| crystal | system | theory | Bader charge of one Ga atom 0.2 Å from the defect center [e] | Bader charge of one N atom 2.0 Å from the defect center [e] | average Bader charge of 2 N atoms 2.1 Å from the defect center [e] | Bader charge of one Ga atom 3.1 Å from the defect center [e] | average Bader charge of 2 Ga atoms 3.2 Å from the defect center [e] | average Bader charge of 3 Ga atoms 3.5 Å from the defect center [e] |
|---|---|---|---|---|---|---|---|---|
| hexagonal gallium(III) nitride | As–F complex (As_N–F_i), charge state -1 | r2SCAN | 1.52 | -1.59 | -1.62 | 1.61 | 1.68 | 1.41 |